Computed values

We ran r2SCAN on Y5GeS4 [I4/m] and found that its wavelength at the reflectance minimum is 660 nm and its R at the reflectance dip is 14 %. When monoclinic Ba2Ir2In3Sn [Cm] is calculated with r2SCAN, the real part ε1 of the complex permittivity for 633 nm light is -2.8 and the imaginary relative permittivity (2nk) at 633 nm is 13. When CsCrH4 [C2/m] is calculated with r2SCAN, the electron effective mass for density of states calculations is 1.5 m_0, the NC (300 K) is 4.6e+19 cm^-3, the energy separation to the next conduction band of the same spin is 0.60 eV, the mh* is 4.5 m_0, the hole DOS effective mass is 7.5 m_0 and the valence band effective density of states Nv at room temperature is 5.1e+20 cm^-3. When tetragonal Ba2CaPt4Sb3 [P-4m2] is calculated with r²SCAN+rVV10, the barium 5d density of states at the Fermi energy per eV per barium atom is 0.46, the calcium 3d density of states at the Fermi energy per eV per calcium atom is 0.20, the platinum 5d density of states at the Fermi energy per eV per platinum atom is 0.31, the antimony 5s density of states at the Fermi energy per eV per antimony atom is 0.039 and the antimony 5p density of states at the Fermi energy per eV per antimony atom is 0.43. When tetragonal Ti4Al5 [I4/mmm] is calculated with r2SCAN, the Bader volume averaged over Ti sites is 13.7 Å^3 and the Bader volume averaged over Al sites is 17.9 Å^3. We ran r²SCAN+rVV10 on monoclinic Rb2SiS3 [C2/m] and found that its shear elastic modulus is 9.3 GPa, its Young's modulus is 24.3 GPa, its negative ratio of transverse to axial strain is 0.31, its mass density is 2.82 g cm⁻³, its incompressibility K is 20.6 GPa and its universal anisotropy index A^U is 3.0. When orthorhombic silica [Cmcm] is calculated with r2SCAN, the splitting of the top two valence bands is 0.00 eV. When Ti4CSb2P [P-3m1] is calculated with r2SCAN, the antimony 5p occupation number per atom is 3.6, the centroid of the occupied Sb 5p PDOS (EF = 0) is -3.36 eV, the phosphorus 3p occupation number per atom is 3.8 and the centroid of the occupied P 3p PDOS (EF = 0) is -4.27 eV.